[r²SCAN] NbNiP2 in #194: crystallographic density Dx = 6.11 g/cm3, crystal binding energy relative to isolated atoms = 4.79 eV atom⁻¹, N(EF) = 0.922 per eV per atom [experiment: NbNiP2 (orthorhombic, Pnma): density 6.25 g/cm³ (directly measured density)]
[r²SCAN] LiZn2 in #65: crystallographic density Dx = 5.46 g/cm3, E_hull (compound itself excluded from the hull) = 44 meV/atom, crystal binding energy relative to isolated atoms = 1.66 eV atom⁻¹, N(EF) = 0.22 per eV per atom
[r²SCAN] rhombohedral lead(II) zirconate in #160: crystallographic density Dx = 7.81 g/cm3, E_hull (compound itself excluded from the hull) = 34 meV/atom, crystal binding energy relative to isolated atoms = 6.12 eV atom⁻¹ [experiment: PbZrO3 (Pbam): density 8.3 g/cm³]
[r²SCAN] rock-salt AgBr in Fm-3m: crystallographic density Dx = 6.45 g/cm3, E_hull (compound itself excluded from the hull) = -54 meV/atom [experiment: density 6473 kg/m³ (cubic, 293 K)]
[r²SCAN] B2NbOs in #38: crystallographic density Dx = 11.95 g/cm3, E_hull (compound itself excluded from the hull) = 203 meV/atom, crystal binding energy relative to isolated atoms = 7.11 eV atom⁻¹, N(EF) = 0.39 per eV per atom
[r²SCAN] PPb3Zr5 in #193: crystallographic density Dx = 9.32 g/cm3, E_hull (compound itself excluded from the hull) = -61 meV/atom, crystal binding energy relative to isolated atoms = 5.20 eV atom⁻¹, N(EF) = 0.48 per eV per atom
[r²SCAN] NaPPb in #194: crystallographic density Dx = 6.19 g/cm3, E_hull (compound itself excluded from the hull) = 244 meV/atom, crystal binding energy relative to isolated atoms = 2.53 eV atom⁻¹, N(EF) = 0.09 per eV per atom
[GGA-PBEsol] CaCu2Al2 in I4/mmm: crystallographic density Dx = 4.22 g/cm3, N(EF) = 0.52 per eV per atom
[vdW-DF3-opt2] Pb3MgTe2I4 in P-3m1: crystallographic density Dx = 6.35 g/cm3, E_hull (compound itself excluded from the hull) = 28 meV/atom
[r2SCAN+rVV10] F2Li in #12: crystallographic density Dx = 2.29 g/cm3, E_hull (compound itself excluded from the hull) = 58 meV/atom, crystal binding energy relative to isolated atoms = 3.24 eV atom⁻¹
[GGA-PBEsol] RhTe (rhodium monotelluride) in #221: crystallographic density Dx = 10.60 g/cm3, N(EF) = 0.81 per eV per atom
[r²SCAN] Br4Li2Mg in #31: crystallographic density Dx = 2.96 g/cm3, E_hull (compound itself excluded from the hull) = 37 meV/atom
[GGA-PBE] BiRhY in #216: crystallographic density Dx = 8.96 g/cm3, E_hull (compound itself excluded from the hull) = -48 meV/atom, crystal binding energy relative to isolated atoms = 4.90 eV atom⁻¹, N(EF) = 1.03 per eV per atom
[r²SCAN] Au2Be2Th in #139: crystallographic density Dx = 12.30 g/cm3, E_hull (compound itself excluded from the hull) = 118 meV/atom, crystal binding energy relative to isolated atoms = 4.44 eV atom⁻¹, N(EF) = 0.71 per eV per atom
[r²SCAN] FIRa in #129: crystallographic density Dx = 6.55 g/cm3, E_hull (compound itself excluded from the hull) = -70 meV/atom, crystal binding energy relative to isolated atoms = 4.34 eV atom⁻¹
[r2SCAN+rVV10] Cs2PdBr4 (cesium tetrabromopalladate) in #123: crystallographic density Dx = 4.03 g/cm3, E_hull (compound itself excluded from the hull) = 21 meV/atom, crystal binding energy relative to isolated atoms = 3.07 eV atom⁻¹
[r2SCAN+rVV10] K3LiAu2P2 in C2/m: crystallographic density Dx = 4.76 g/cm3, E_hull (compound itself excluded from the hull) = 1 meV/atom, crystal binding energy relative to isolated atoms = 2.99 eV atom⁻¹
[r²SCAN] MgNaSb in #129: crystallographic density Dx = 3.43 g/cm3, E_hull (compound itself excluded from the hull) = -119 meV/atom, crystal binding energy relative to isolated atoms = 2.44 eV atom⁻¹
[r²SCAN] Bi2Cd2Sr in #164: crystallographic density Dx = 7.41 g/cm3, E_hull (compound itself excluded from the hull) = -33 meV/atom, crystal binding energy relative to isolated atoms = 2.20 eV atom⁻¹, N(EF) = 0.03 per eV per atom
[r2SCAN+rVV10] BrFRb in #166: crystallographic density Dx = 3.28 g/cm3, crystal binding energy relative to isolated atoms = 2.99 eV atom⁻¹
[r²SCAN] Ag2Sn in Cmcm: crystallographic density Dx = 9.34 g/cm3, E_hull (compound itself excluded from the hull) = 81 meV/atom, crystal binding energy relative to isolated atoms = 2.92 eV atom⁻¹, N(EF) = 0.30 per eV per atom
[r2SCAN+rVV10] Ra3SnS4 in Cmc21: crystallographic density Dx = 5.95 g/cm3, E_hull (compound itself excluded from the hull) = -4 meV/atom, crystal binding energy relative to isolated atoms = 4.48 eV atom⁻¹
[r²SCAN] Hg3Li in #194: crystallographic density Dx = 11.76 g/cm3, crystal binding energy relative to isolated atoms = 0.95 eV atom⁻¹, N(EF) = 0.27 per eV per atom
[r²SCAN] NaInBi2 in P4/mmm: crystallographic density Dx = 7.98 g/cm3, crystal binding energy relative to isolated atoms = 2.17 eV atom⁻¹, N(EF) = 0.41 per eV per atom